Computed values

| Compound | Symmetry | System | Theory | Remark | Change in work of separation per Ru solute atom vs. the undoped crystal, without surface relaxation [eV] | Critical stress σ_c for rigid cleavage, estimated at the r²SCAN peak-stress opening [GPa] | Relative shift of the maximum traction from the pure-crystal value, estimated at the opening of maximum traction in r2SCAN [%] |
|---|---|---|---|---|---|---|---|
| Cu | Fm-3m, #225 | decohesion at a (111) layer of ruthenium atoms substituting for copper, 9.04 Ru per nm² or 1 per 2 primitive cells of the plane, neutral cell, cut between atomic planes 2.06 Å apart | RPBE on rescaled r2SCAN geometries | not checked against measurements | 0.31 | 20.9 | 20.9 |